compound  system  method  result
wolframite-type MgWO4  oxygen-site selenium (next to 1 W), 1 out of 16  HSE06 hybrid DFT  lattice parameter along the a axis 4.906 Å; unit cell dimension b 6.221 Å; lattice parameter c 4.887 Å; average distance from the impurity site to its closest neighbour 2.288 Å; change in average atomic volume 12.87 %
Ta6Al7  film with its surfaces parallel to the (10-11) planes, ≈13-Å-thick layer  GGA-PBEsol  lattice parameter along the a axis 5.101 Å; unit cell dimension b 18.57 Å; mean distance to the closest neighbouring atom 2.629 Å; out-of-plane distance between the outermost atoms 12.73 Å